a mean-field microkinetic model on optB88-vdW//rev-vdW-DF2 (worse than guessing on published processes) gives Mo thermal ALD on Mo(110) with a MoCp2H2–O$_{2}$–CH$_{3}$OH pulsing sequence (doses: 10 Pa for 2 s then 100 Pa for 10 s then 100 Pa for 10 s, with 5 s purges) (remark: this model missed its lab check; the model has no sink for the precursor's carbon, so any that stays limits growth; saturation is unsure, as dense layers rebuild the surface; self-limited growth) a net Mo deposition per ALD cycle at 400 °C of 0.21 atoms/nm².